Task: estimate the DFT-r2SCAN result for K1 P1 Sr1 (P6₃/mmc).
Answer: volume per atom 29.2 Å3/atom